* SiGe (space group Fm-3m), on the lattice of SiSn: GGA-PBEsol electronic density of states at the Fermi level N(E_F) 0.552 states/eV per atom
* orthorhombic ordered TiSi0.5Ge0.5 (space group #47), at 5 gigapascals: LDA (remark: doubtful) electronic density of states at the Fermi level N(E_F) 0.509 states/eV per atom